tetragonal silver gallium disulfide, (110)-oriented surface, 6.0 Å slab | DFT-PBEsol | avg. NN distance r_NN: 2.299 angstrom | film thickness measured between the outermost atomic centers: 4.783 angstrom | shortest nearest-neighbor distance: 2.200 angstrom
CaAg, (001)-oriented film, thickness ~14 Å, Ga replacing the outermost Ag atoms | DFT-PBEsol | avg. NN distance r_NN: 2.912 angstrom | vertical distance between the top and bottom atoms: 11.52 angstrom | nearest-neighbour distance from a substitution site to the rest of the slab: 2.638 angstrom
LaNi2Ge2 [I4/mmm, tetragonal], (100)-oriented surface, 6.2 Å slab | DFT-r2SCAN | avg. NN distance r_NN: 2.470 angstrom | film thickness measured between the outermost atomic centers: 4.299 angstrom | shortest nearest-neighbor distance: 2.260 angstrom
chalcopyrite CuGaSe2 [I-42d], (110) surface, 7.9 Å film | DFT-PBEsol | avg. NN distance r_NN: 2.354 angstrom | film thickness measured between the outermost atomic centers: 6.645 angstrom | shortest nearest-neighbor distance: 2.305 angstrom
ZrMoS4 [Pmmn, orthorhombic], ultrathin sheet, 2-layer stack | PBE+D3(BJ) | avg. NN distance r_NN: 2.446 angstrom | vertical distance between the top and bottom atoms: 9.156 angstrom | average interlayer spacing: 5.950 angstrom
GaAl4P3As2 [Imm2], (100) surface, 4.0 Å film | DFT-PBE | avg. NN distance r_NN: 2.333 angstrom | film thickness measured between the outermost atomic centers: 2.796 angstrom | shortest nearest-neighbor distance: 2.301 angstrom
VNbO4 [I41md, tetragonal], (110)-oriented surface, 9.4 Å slab | DFT-r2SCAN | avg. NN distance r_NN: 1.899 angstrom | film thickness measured between the outermost atomic centers: 9.161 angstrom | shortest nearest-neighbor distance: 1.836 angstrom
AgCuAu2Sn2 [Immm, orthorhombic], (100)-oriented surface, 8.1 Å slab | DFT-PBE | avg. NN distance r_NN: 2.725 angstrom | film thickness measured between the outermost atomic centers: 6.029 angstrom | shortest nearest-neighbor distance: 2.660 angstrom
tetragonal diplatinum silicide, (100)-oriented surface, 6.0 Å slab | DFT-PBE | avg. NN distance r_NN: 2.439 angstrom | film thickness measured between the outermost atomic centers: 3.932 angstrom | shortest nearest-neighbor distance: 2.429 angstrom
AuCuSn2 [P-3m1, trigonal], (10-10)-oriented surface, 11.0 Å slab | DFT-PBEsol | avg. NN distance r_NN: 2.643 angstrom | film thickness measured between the outermost atomic centers: 9.404 angstrom | shortest nearest-neighbor distance: 2.612 angstrom
TiRuO4 [I41md, tetragonal], (110)-oriented surface, 9.3 Å slab | DFT-PBEsol | avg. NN distance r_NN: 1.858 angstrom | film thickness measured between the outermost atomic centers: 9.076 angstrom | shortest nearest-neighbor distance: 1.813 angstrom
CaF2-type cobalt disilicide, (111)-oriented surface, 9.3 Å slab | DFT-PBE | avg. NN distance r_NN: 2.312 angstrom | film thickness measured between the outermost atomic centers: 7.665 angstrom | shortest nearest-neighbor distance: 2.296 angstrom
GST225 [P-1, triclinic], (100)-oriented surface, 10.2 Å slab | DFT-PBEsol | avg. NN distance r_NN: 2.791 angstrom | film thickness measured between the outermost atomic centers: 8.941 angstrom | shortest nearest-neighbor distance: 2.744 angstrom
ruthenia [Pa-3, cubic], (110)-oriented surface, 3.4 Å slab | DFT-PBEsol | avg. NN distance r_NN: 1.875 angstrom | film thickness measured between the outermost atomic centers: 2.825 angstrom | shortest nearest-neighbor distance: 1.833 angstrom
HfPtSe3Te [Pm], sheet, 2 layers | PBE+D3(BJ) | avg. NN distance r_NN: 2.589 angstrom | vertical distance between the top and bottom atoms: 9.897 angstrom | average interlayer spacing: 6.162 angstrom
O3-NaRhO2 [R-3m], (11-20) surface, 6.2 Å film | DFT-PBEsol | avg. NN distance r_NN: 2.077 angstrom | film thickness measured between the outermost atomic centers: 5.000 angstrom | shortest nearest-neighbor distance: 1.972 angstrom
titanium monosilicide, (100)-oriented film, thickness ~10 Å, Cu replacing the outermost Si atoms | DFT-PBE | avg. NN distance r_NN: 2.444 angstrom | vertical distance between the top and bottom atoms: 8.211 angstrom | nearest-neighbour distance from a substitution site to the rest of the slab: 2.327 angstrom
PdTeSe [P3m1, trigonal], (11-20)-oriented surface, 7.8 Å slab | DFT-r2SCAN | avg. NN distance r_NN: 2.578 angstrom | film thickness measured between the outermost atomic centers: 6.362 angstrom | shortest nearest-neighbor distance: 2.544 angstrom
hafnium(IV) carbide [P63mc, hexagonal], (10-10)-oriented surface, 9.8 Å slab | DFT-PBEsol | avg. NN distance r_NN: 2.128 angstrom | film thickness measured between the outermost atomic centers: 8.911 angstrom | shortest nearest-neighbor distance: 1.992 angstrom
TaW3Mo [Fmm2], (010) surface, 6.7 Å film | DFT-r2SCAN | avg. NN distance r_NN: 2.708 angstrom | film thickness measured between the outermost atomic centers: 4.697 angstrom | shortest nearest-neighbor distance: 2.681 angstrom
Ti2HfCN2 [I4/mmm, tetragonal], (110)-oriented surface, 4.4 Å slab | DFT-PBE | avg. NN distance r_NN: 2.101 angstrom | film thickness measured between the outermost atomic centers: 2.305 angstrom | shortest nearest-neighbor distance: 2.047 angstrom
PtPdGeSi [P21/m, monoclinic], (010)-oriented surface, 3.6 Å slab | DFT-PBEsol | avg. NN distance r_NN: 2.402 angstrom | film thickness measured between the outermost atomic centers: 3.009 angstrom | shortest nearest-neighbor distance: 2.361 angstrom
metallic silver, (0001)-oriented film, thickness ~7 Å, Pd replacing the outermost Ag atoms | DFT-PBEsol | avg. NN distance r_NN: 2.785 angstrom | vertical distance between the top and bottom atoms: 4.492 angstrom | nearest-neighbour distance from a substitution site to the rest of the slab: 2.785 angstrom
HfGe2 [Cmcm], (010) surface, 14.7 Å film | DFT-PBEsol | avg. NN distance r_NN: 2.693 angstrom | film thickness measured between the outermost atomic centers: 12.84 angstrom | shortest nearest-neighbor distance: 2.624 angstrom
Hf2W2N5 [C2/m, monoclinic], (010)-oriented surface, 8.5 Å slab | DFT-PBEsol | avg. NN distance r_NN: 2.056 angstrom | film thickness measured between the outermost atomic centers: 6.697 angstrom | shortest nearest-neighbor distance: 1.991 angstrom
MoMn [Cmmm], (100) surface, 9.3 Å film | DFT-PBE | avg. NN distance r_NN: 2.549 angstrom | film thickness measured between the outermost atomic centers: 8.014 angstrom | shortest nearest-neighbor distance: 2.462 angstrom
α′-Ag3In [Pm-3m], (111) surface, 9.8 Å film | DFT-PBE | avg. NN distance r_NN: 2.968 angstrom | film thickness measured between the outermost atomic centers: 7.891 angstrom | shortest nearest-neighbor distance: 2.959 angstrom
manganese aluminum germanide, (100)-oriented film, thickness ~10 Å, Fe replacing the outermost Mn atoms | DFT-PBE | avg. NN distance r_NN: 2.488 angstrom | vertical distance between the top and bottom atoms: 8.148 angstrom | nearest-neighbour distance from a substitution site to the rest of the slab: 2.408 angstrom
2H epsilon-gallium monoselenide, ultrathin sheet, 2-layer stack | PBE+D3(BJ) | avg. NN distance r_NN: 2.468 angstrom | vertical distance between the top and bottom atoms: 12.79 angstrom | average interlayer spacing: 7.961 angstrom
trilithium arsenide [P6/mmm, hexagonal], (11-20)-oriented surface, 4.5 Å slab | DFT-PBE | avg. NN distance r_NN: 2.429 angstrom | film thickness measured between the outermost atomic centers: 2.450 angstrom | shortest nearest-neighbor distance: 2.417 angstrom
Sc2GaN3 [P-3m1, trigonal], (10-10)-oriented surface, 8.2 Å slab | DFT-PBE | avg. NN distance r_NN: 2.035 angstrom | film thickness measured between the outermost atomic centers: 7.131 angstrom | shortest nearest-neighbor distance: 1.913 angstrom
Pt2Ga3 [P-3m1, trigonal], (0001)-oriented surface, 10.5 Å slab | DFT-PBEsol | avg. NN distance r_NN: 2.556 angstrom | film thickness measured between the outermost atomic centers: 8.776 angstrom | shortest nearest-neighbor distance: 2.513 angstrom